Calculated properties

At the HSE12s level, tetragonal Mg-Ag-Bi compound Mg4Ag5Bi [P4/mmm] (remark: doubtful) shows a DOS within ~0.4 eV of E_F of 0.231 states/eV per atom.
According to WC, hexagonal Zr6Sn2Ge (zirconium tin germanide) [P-62m] has a DOS within ~0.4 eV of E_F of 0.673 states/eV per atom.